First-principles data

O vacancy in the vicinity of the a-SiO2/a-HfO2 interface, 2.0 Å into the amorphous HfO2 from interface 2, total charge +1, reaction: H in the O vacancy → the vacancy + H on a nearby anion by DFT (r2SCAN) (remark: one path at one site in one model; only H's modes are counted; not checked against measurements) → zero-point correction to the forward barrier (with hydrogen) -0.023 eV, zero-point correction to the forward barrier (with deuterium) -0.016 eV, zero-point correction to the reverse barrier (with hydrogen) -0.112 eV, zero-point correction to the reverse barrier (with deuterium) -0.079 eV, zero-point correction to the reaction energy (with hydrogen) 0.089 eV, zero-point correction to the reaction energy (with deuterium) 0.063 eV
antipolar orthorhombic (Pbca) HfO2 with Er on 6.25% of the cation sites and compensating vacancies on 1.56% of the O sites, clamped to the polar phase's (001) plane at 0% biaxial strain, in its own lowest orientation, one quasi-random Hf30Er2O63 cell by DFT (r2SCAN) (remark: not checked against measurements) → energy relative to the polar Pca21 film -12.6 meV per formula unit
amorphous In-Ga-Zn oxide (In:Ga:Zn = 1:3:2), Ga atom (bonded to 4 O at 1.85 to 1.88 Å), defect-free, quenched sample 6 by HSE06 on r²SCAN geometries (remark: such values missed their lab check; a learned potential made the glass) → quadrupole coupling C_Q of ⁷¹Ga -11.8 MHz
H-terminated 4H-SiC(000-1) (one H per surface C atom), etch step (*Si)3CH + HF(g) + HF(g) → (*Si)3CF + HF(g) + H2(g) (HF replacing H, with a second HF as the proton's relay), cell area 0.98 nm² by RPBE//r²SCAN+rVV10 (remark: not checked against measurements; on the hexagonally stacked one of this polytype's two terraces) → co-adsorption energy of both molecules before reaction (negative if bound) -0.11 eV, reaction energy (from the separated reactants to the separated products) 1.44 eV
Pca2₁ ZrO2 with Sr on 6.25% and Ta on 12.5% of the cation sites, fully relaxed, one Zr26Ta4Sr2O64 SQS, lowest unconstrained polarization switching pathway found for 32 f.u. by DFT-PBEsol (remark: not checked against measurements; its saddle is one of uniform reversal) → switching barrier 16.8 meV per formula unit
pristine rhodium (111) substrate, Cl atom (in Cl3Si; bonded to Si) of the adsorbed product of the step SiCl4 → SiCl3* + Cl*, θ = 1.01 nm⁻² by r²SCAN ΔSCF on r²SCAN+rVV10 geometries (remark: not checked against measurements; the product may have lower forms) → core-level Cl 2p3/2 binding-energy shift (relative to Cl bonded to Si in gaseous SiCl4, after adding the adsorbate-free surface's work function) -2.49 eV, initial-state part of the Cl 2p3/2 shift (relative to Cl bonded to Si in gaseous SiCl4, after adding the adsorbate-free surface's work function) -0.29 eV, final-state (screening) part of the Cl 2p3/2 shift (relative to Cl bonded to Si in gaseous SiCl4, after adding the adsorbate-free surface's work function) -2.20 eV
NiSi (space group Pnma), free-standing 1.28 nm thick (100) film, 20 atomic layers, both faces Si-terminated and cut 0.87 Å above the next Ni layer, with 5.4 Cl atoms/nm² adsorbed in an ordered layer on the top face by DFT (r2SCAN) → relaxed interlayer spacing (layers 1 and 2 from the top) 0.770 Å, relaxed interlayer spacing (layers 2 and 3 from the top) 0.103 Å, relaxed interlayer spacing (layers 3 and 4 from the top) 0.811 Å
AlN(0001), with three F for every four top Al atoms, surface Al atom (bonded to 3 N, and to Cl of the adsorbate; 1.7 Å below the adsorbate-free surface's top heavy atom) beside reacted SiMe3Cl (split into C3H9Si (on F) and Cl (on Al)), coverage 1.00 per nm² by r²SCAN on r²SCAN+rVV10 geometries (remark: the slab has an unscreened polarization field; other products may be lower) → Bader charge of Al (ground state) 2.40 e, Bader charge of Al (with the core hole, counting its charge) 2.66 e
ZrSi2 (zirconium disilicide) (space group Cmcm), germanium-on-zirconium substitution, chemical-potential range limited by precipitation of the pure elements or by vacancies forming spontaneously, without other compounds as competing phases by RPBE on r²SCAN geometries (remark: not checked against measurements) → solution energy (Zr-rich, Ge from bulk Ge) 3.92 eV, solution energy (Si-rich, Ge from bulk Ge) 2.26 eV
fluorinated monoclinic HfO2(-111), with 18.3 F per nm², reaction Hf* + 4 F* + 4 HCOOH(g) → Hf vacancy + Hf(HCOO)4(g) + 4 HF(g) at a top Hf atom (originally bonded to 6 F; already out on the surface, 6.3 Å from its lattice site), in a rebuilt form of the surface, 1.31 nm² cell by RPBE//r²SCAN+rVV10 (remark: r2SCAN+rVV10 missed its lab check on which materials etch; the last uptake includes an O atom's return to its site; the surface has many rebuilt forms, and lower ones may exist; the surface is metastable, as it has a lower form) → overall reaction energy per atom removed 2.61 eV
amorphous In2O3, O atom (bonded to 4 In; 2.76 Å from the defect) at interstitial H (charge -1; as a hydroxyl; nearest metals In at 2.4 Å, In at 2.5 Å, In at 2.7 Å, In at 2.9 Å and In at 2.9 Å) by DFT (r2SCAN) (remark: such values missed their lab check; a learned potential made the glass; it may ionize in a larger cell; metals trap two of the electrons, and in HSE06 such forms are almost never as stable as charge +1; includes a lasting rearrangement of the glass) → quadrupole coupling C_Q of ¹⁷O -1.32 MHz, field-gradient asymmetry η 0.26
C dangling bond (backed by three Si) with the C replaced by N, near the interface of Al2O3 on 4H-SiC(0001), 1.0 Å inside 4H-SiC from interface 2, Al2O3/4H-SiC on the (000-1) C face by hybrid DFT (HSE06) (remark: one site in one model; shallow levels aren't counted) → stable charge across the gap of 4H-SiC 0.00 e
single C atom adsorbed on monolayer 1T-ZrS2 by rev-vdW-DF2 (remark: the same calculation in r2SCAN+rVV10 missed its lab check on barriers; the adatom is metastable, as it's lower once it enters or rearranges the surface; it may sink or react before it hops) → hopping diffusion barrier in the easiest direction 1.321 eV
Ti_i in amorphous SiO2, net charge +2, mean of per-cell minimum-energy sites by DFT (r2SCAN) (remark: a learned potential made the glass) → Bader charge of Ti 1.60 e, net spin moment 2 μB
LiF(100), reaction Li* + F* + PEt3(g) → Li vacancy + LiF(PEt3)(g) at a top Li atom (originally bonded to 5 F), 1.18 nm² cell by RPBE//r²SCAN+rVV10 (remark: not checked against measurements) → overall reaction energy per atom removed 2.58 eV
N(CH3)2 dissociation step Mo((CH3)3CN)2(N(CH3)2)2* → Mo((CH3)3CN)2(N(CH3)2)* + N(CH3)2* on Mo(321), CH3 precoverage 5.4 nm⁻², supercell area of 1.67 nm² by RPBE//rev-vdW-DF2 (remark: the layer rearranges into a higher form than its reference, and a lower one may exist; an adsorbed state may be short-lived; the barrier may be far too high, as the path may not begin at the reactant's lowest pose; the saddle has no imaginary mode on a rigid slab; the search may have missed a lower arrangement of the layer; the reactant is unbound in this method, so this means little) → activation barrier from the adsorbed reactant 1.21 eV
the reaction Si3H8* → SiH3SiH2SiH2* + H* on Si-terminated TaSi2(10-12) precovered with 3.9 N(CH3)2 per nm², 1.53 nm² cell by rev-vdW-DF2 (remark: this method missed its lab check on clean surfaces' barriers; the surface itself rearranges; the layer rearranges into a higher form than its reference, and a lower one may exist; any barrier to entering the layer is left out) → energy of the transition state relative to the gas-phase reactant 0.00 eV
pristine cobalt (0001) substrate, surface Co atom (bonded to 9 Co, and to N of the adsorbate; 0.3 Å above the adsorbate-free surface's top heavy atom) beside intact adsorbed NEt3, θ = 1.19 nm⁻² by RPBE ΔSCF on r²SCAN+rVV10 geometries (remark: its lab check passed, but had no case like this; its calibration, in a metal, may not carry over; about the mean of a spin-split line) → core-level Co 2p3/2 binding energy (from the Fermi level, calibrated to one measured line) 778.08 eV
a-In-Ga-O (cation ratio In:Ga = 2:1), O atom (bonded to 4 In; 2.81 Å from the defect) at an O vacancy (charge +2; the missing O was bonded to 4 In; nearest metals In at 1.8 Å, In at 2.3 Å, In at 2.5 Å, In at 2.8 Å and Ga at 3.5 Å) by DFT (r2SCAN) (remark: such values missed their lab check; a learned potential made the glass; includes a lasting rearrangement of the glass) → quadrupole coupling C_Q of ¹⁷O 4.27 MHz, field-gradient asymmetry η 0.70
WO3 (space group P21/c), Mn on W's site by hybrid DFT (HSE06) (remark: less sure for a partly filled d or f shell; a charge may not be stable; an unsure finite-size correction; the carriers may be the host's own; the host's gap is unsure; a less sure level; this method missed its lab check) → transition level above valence band (-4/-5) 3.04 eV, transition level below conduction band (-4/-5) 0.12 eV
ZnInGaO4 (indium gallium zinc oxide) (space group R3m), gadolinium-on-indium substitution, ordered model, charge q = 0, n_def = 1×10²⁰ cm⁻³ by PBEsol (partly with r²SCAN force constants) + T-matrix and Boltzmann transport (remark: the same calculation in r2SCAN missed its lab check; the real, disordered material conducts heat much less well) → mean phonon-defect scattering rate from the mass change alone (0.5 THz) 0.0024 ns⁻¹, mean phonon-defect scattering rate from the mass change alone (1 THz) 0.042 ns⁻¹, mean phonon-defect scattering rate from the mass change alone (1.5 THz) 0.26 ns⁻¹, mean phonon-defect scattering rate from the mass change alone (2 THz) 1.7 ns⁻¹, mean phonon-defect scattering rate from the mass change alone (3 THz) 7.0 ns⁻¹, mean phonon-defect scattering rate from the mass change alone (4 THz) 12 ns⁻¹
o-hafnium oxide (space group Pca21), magnesium-titanium pair (Mg_{Hf}–Ti_{Hf}), charge -1, spin 1/2, about C1 symmetry, nucleus: O with 2 Hf at 2.00 to 2.08 Å and 1 Mg at 2.14 Å, 2.66 Å from the atom with the most spin by DD-PBE0 on HSE06 geometries (remark: this charge is never the stable one; the electron may be partly the host's own) → isotropic ¹⁷O hyperfine coupling a -6.99 MHz, axial ¹⁷O hyperfine coupling b (A∥ = a + 2b) -7.84 MHz, quadrupole coupling eQVzz/h of ¹⁷O -1.14 MHz, net spin on the atom (in its Voronoi cell) 0.044 electrons
Si (silicon), zinc-carbon pair (Zn_{Si}–C_{i}), μ_tot(q = 0) = 0 μB, μ_tot(q = -1) = 1 μB, q = -1 in a metastable atomic configuration by DD-r²SCAN (remark: it has rearranged away from the named sites; the same atoms are lower as another defect; such values missed their lab check) → vertical photoionization energy (electron release from charge -1) 0.11 eV, vertical emission energy if radiative (hole capture at charge -1) 1.03 eV
amorphous In-Ga-Zn-O (In:Ga:Zn = 1:4:1), Ga atom (neighbours O at 1.81, 1.81, 1.83 and 1.85 Å; nearest metal Ga at 2.83 Å), defect-free, melt-quenched sample 8 by HSE06 ΔSCF on r²SCAN geometries (remark: not checked against measurements; a learned potential made the glass) → core-level Ga 2p binding-energy shift (relative to its element's mean in the defect-free film) 0.08 eV